Computed values

With r2SCAN, we obtain for Sn replacing In next to the H interstitial (Sn(In)–H(i)) in InP (q = 0) a net Bader charge of one phosphorus atom located 0.8 Å from the centre of the defect of -0.13 e, a mean QTAIM charge q(In) of 3 atoms 2.7 Å from the centre of the defect of 0.81 e, a mean QTAIM charge q(P) of 5 atoms 4.2 Å from the centre of the defect of -0.84 e, a mean QTAIM charge q(P) of 3 atoms 4.3 Å from the centre of the defect of -0.81 e, a mean QTAIM charge q(In) of 4 atoms 4.9 Å from the centre of the defect of 0.83 e and a mean QTAIM charge q(In) of 3 atoms 6.5 Å from the centre of the defect of 0.81 e.